Computed values

Mn2NaK3Cl9 [P-3m1, no. 164] by r2SCAN+U+rVV10 => principal component of the electric field gradient at the sodium site -0.19 ×10²¹ V/m², asymmetry parameter of the electric field gradient at Na 0.00, Na quadrupolar coupling constant C_Q (absolute value) 0.486 MHz, Na NQR frequency ν_NQR (highest line) 0.243 MHz, principal component of the electric field gradient at the manganese site 0.54 ×10²¹ V/m², asymmetry parameter of the electric field gradient at Mn 0.00
CdGaAlS4 [I-4] by r2SCAN => principal component of the electric field gradient at the aluminum site 0.43 ×10²¹ V/m², asymmetry parameter of the electric field gradient at Al 0.00, Al quadrupolar coupling constant C_Q (absolute value) 1.52 MHz, Al NQR frequency ν_NQR (highest line) 0.456 MHz, principal component of the electric field gradient at the sulfur site -8.10 ×10²¹ V/m², asymmetry parameter of the electric field gradient at S 0.77
Ag2Mg3Ca [P6_3/mmc, no. 194] by r2SCAN => principal component of the electric field gradient at the calcium site -0.95 ×10²¹ V/m², asymmetry parameter of the electric field gradient at Ca 0.00, Ca quadrupolar coupling constant C_Q (absolute value) 0.934 MHz, Ca NQR frequency ν_NQR (highest line) 0.200 MHz, principal component of the electric field gradient at the silver site 3.10 ×10²¹ V/m², asymmetry parameter of the electric field gradient at Ag 0.00
LaCaSi4 [I-4m2, no. 119] by r2SCAN => principal component of the electric field gradient at the calcium site -0.66 ×10²¹ V/m², asymmetry parameter of the electric field gradient at Ca 0.00, Ca quadrupolar coupling constant C_Q (absolute value) 0.651 MHz, Ca NQR frequency ν_NQR (highest line) 0.140 MHz, principal component of the electric field gradient at the lanthanum site -1.39 ×10²¹ V/m², asymmetry parameter of the electric field gradient at La 0.00
AgCu2AsS4 [I-42m] by r2SCAN => principal component of the electric field gradient at the silver site 7.14 ×10²¹ V/m², asymmetry parameter of the electric field gradient at Ag 0.00, principal component of the electric field gradient at the copper site -0.60 ×10²¹ V/m², asymmetry parameter of the electric field gradient at Cu 0.00, Cu quadrupolar coupling constant C_Q (absolute value) 3.18 MHz, Cu NQR frequency ν_NQR (highest line) 1.59 MHz
Sn3Cu2Sr2 [Cmcm, no. 63] by r2SCAN => principal component of the electric field gradient at the copper site -1.59 ×10²¹ V/m², asymmetry parameter of the electric field gradient at Cu 0.54, Cu quadrupolar coupling constant C_Q (absolute value) 8.43 MHz, Cu NQR frequency ν_NQR (highest line) 4.42 MHz
Y2CeK3S6 [C2/m, no. 12] by r2SCAN+rVV10 => principal component of the electric field gradient at the yttrium site 1.89 ×10²¹ V/m², asymmetry parameter of the electric field gradient at Y 0.01
CaTi2O5 [Pbam] by r2SCAN => principal component of the electric field gradient at the calcium site -1.58 ×10²¹ V/m², asymmetry parameter of the electric field gradient at Ca 0.46, Ca quadrupolar coupling constant C_Q (absolute value) 1.56 MHz, Ca NQR frequency ν_NQR (highest line) 0.327 MHz
AlPd4Mn3 [I4/mmm, no. 139] by r2SCAN => principal component of the electric field gradient at the palladium site 4.47 ×10²¹ V/m², asymmetry parameter of the electric field gradient at Pd 0.53, Pd quadrupolar coupling constant C_Q (absolute value) 71.3 MHz, Pd NQR frequency ν_NQR (highest line) 20.4 MHz, principal component of the electric field gradient at the aluminum site -0.35 ×10²¹ V/m², asymmetry parameter of the electric field gradient at Al 0.00
Ag2Cs2SeS [P2_1/m, no. 11] by r2SCAN+rVV10 => principal component of the electric field gradient at the selenium site -17.6 ×10²¹ V/m², asymmetry parameter of the electric field gradient at Se 0.69, principal component of the electric field gradient at the sulfur site -8.23 ×10²¹ V/m², asymmetry parameter of the electric field gradient at S 0.50, S quadrupolar coupling constant C_Q (absolute value) 13.8 MHz, S NQR frequency ν_NQR (highest line) 7.19 MHz
VTiCAs [P-3m1, no. 164] by r2SCAN => principal component of the electric field gradient at the titanium site 0.79 ×10²¹ V/m², asymmetry parameter of the electric field gradient at Ti 0.00, Ti quadrupolar coupling constant C_Q (absolute value) 4.72 MHz, Ti NQR frequency ν_NQR (highest line) 1.01 MHz, principal component of the electric field gradient at the vanadium site 0.25 ×10²¹ V/m², asymmetry parameter of the electric field gradient at V 0.00
Ni2SrAs2 [P4/nmm, no. 129] by r2SCAN => principal component of the electric field gradient at the strontium site 0.68 ×10²¹ V/m², asymmetry parameter of the electric field gradient at Sr 0.00, Sr quadrupolar coupling constant C_Q (absolute value) 5.01 MHz, Sr NQR frequency ν_NQR (highest line) 0.836 MHz
SrCu3 [P63/mmc] by r2SCAN => principal component of the electric field gradient at the strontium site -7.41 ×10²¹ V/m², asymmetry parameter of the electric field gradient at Sr 0.00, Sr quadrupolar coupling constant C_Q (absolute value) 54.6 MHz, Sr NQR frequency ν_NQR (highest line) 9.10 MHz
MnNb6As2 [P-62m, no. 189] by r2SCAN => principal component of the electric field gradient at the manganese site 3.82 ×10²¹ V/m², asymmetry parameter of the electric field gradient at Mn 0.02, Mn quadrupolar coupling constant C_Q (absolute value) 30.5 MHz, Mn NQR frequency ν_NQR (highest line) 9.15 MHz, principal component of the electric field gradient at the arsenic site 1.31 ×10²¹ V/m², asymmetry parameter of the electric field gradient at As 0.01
Sn4Fe [P4/mmm, no. 123] by r2SCAN => principal component of the electric field gradient at the iron site 0.47 ×10²¹ V/m², asymmetry parameter of the electric field gradient at Fe 0.00, principal component of the electric field gradient at the tin site -6.42 ×10²¹ V/m², asymmetry parameter of the electric field gradient at Sn 0.45
Np2MnRb2S6 [C2/m, no. 12] by r2SCAN+rVV10 => principal component of the electric field gradient at the rubidium site -6.25 ×10²¹ V/m², asymmetry parameter of the electric field gradient at Rb 0.07, Rb quadrupolar coupling constant C_Q (absolute value) 20.2 MHz, Rb NQR frequency ν_NQR (highest line) 10.1 MHz, principal component of the electric field gradient at the manganese site -1.24 ×10²¹ V/m², asymmetry parameter of the electric field gradient at Mn 1
Sn2InCa [P4/mmm, no. 123] by r2SCAN => principal component of the electric field gradient at the calcium site -0.34 ×10²¹ V/m², asymmetry parameter of the electric field gradient at Ca 0.00, Ca quadrupolar coupling constant C_Q (absolute value) 0.335 MHz, Ca NQR frequency ν_NQR (highest line) 0.072 MHz, principal component of the electric field gradient at the indium site 4.24 ×10²¹ V/m², asymmetry parameter of the electric field gradient at In 0.00
PtBi2LiO6 [P2_1/c, no. 14] by r2SCAN => principal component of the electric field gradient at the lithium site -0.08 ×10²¹ V/m², asymmetry parameter of the electric field gradient at Li 0.65, Li quadrupolar coupling constant C_Q (absolute value) 0.078 MHz, Li NQR frequency ν_NQR (highest line) 0.042 MHz, principal component of the electric field gradient at the bismuth site -8.25 ×10²¹ V/m², asymmetry parameter of the electric field gradient at Bi 0.85
Ca6P3N [R-3, no. 148] by r2SCAN+rVV10 => principal component of the electric field gradient at the phosphorus site -1.63 ×10²¹ V/m², asymmetry parameter of the electric field gradient at P 0.92
CaCoAsO4F [C2/c, no. 15] by r2SCAN+U => principal component of the electric field gradient at the calcium site 5.20 ×10²¹ V/m², asymmetry parameter of the electric field gradient at Ca 0.38, Ca quadrupolar coupling constant C_Q (absolute value) 5.13 MHz, Ca NQR frequency ν_NQR (highest line) 1.08 MHz, principal component of the electric field gradient at the cobalt site 9.23 ×10²¹ V/m², asymmetry parameter of the electric field gradient at Co 0.62
GaAlO3 [R32] by r2SCAN => principal component of the electric field gradient at the gallium site 2.76 ×10²¹ V/m², asymmetry parameter of the electric field gradient at Ga 0.00, Ga quadrupolar coupling constant C_Q (absolute value) 11.4 MHz, Ga NQR frequency ν_NQR (highest line) 5.70 MHz, principal component of the electric field gradient at the aluminum site 0.53 ×10²¹ V/m², asymmetry parameter of the electric field gradient at Al 0.00
SnLi4SiO6 [C2, no. 5] by r2SCAN => principal component of the electric field gradient at the tin site 5.77 ×10²¹ V/m², asymmetry parameter of the electric field gradient at Sn 0.05, principal component of the electric field gradient at the silicon site -0.44 ×10²¹ V/m², asymmetry parameter of the electric field gradient at Si 0.18
BaBeP2O7 [P-1] by r2SCAN => principal component of the electric field gradient at the barium site -7.59 ×10²¹ V/m², asymmetry parameter of the electric field gradient at Ba 0.56, Ba quadrupolar coupling constant C_Q (absolute value) 43.3 MHz, Ba NQR frequency ν_NQR (highest line) 22.8 MHz, principal component of the electric field gradient at the beryllium site -0.147 ×10²¹ V/m², asymmetry parameter of the electric field gradient at Be 0.97
C9H7NS [P2_12_12_1, no. 19] by r2SCAN+rVV10 => principal component of the electric field gradient at the nitrogen site -9.27 ×10²¹ V/m², asymmetry parameter of the electric field gradient at N 0.22, N quadrupolar coupling constant C_Q (absolute value) 4.58 MHz, N NQR frequency ν_NQR (highest line) 3.68 MHz, principal component of the electric field gradient at the sulfur site 15.8 ×10²¹ V/m², asymmetry parameter of the electric field gradient at S 0.45